Calculated properties

At the ωB97M-V/SMD//B3LYP-D4 level, the 2nd TS for Ga-N cleavage with HF2⁻(aq) as the etching species and the Ga(OH)F(H2O)-NHGa(OH)2(H2O) cluster standing in for GaN (3 further explicit waters, etchant at 1 mol/L, a path on which the metal first binds the new group; at this point: Ga-F forms) shows a Ga-N Wiberg bond order (bond to the leaving group) of 0.55, an intrinsic atomic orbital charge on the central Ga of 1.40 e, an intrinsic atomic orbital charge on the leaving N of -0.95 e and a Ga-F Wiberg bond order (forming bond) of 0.10.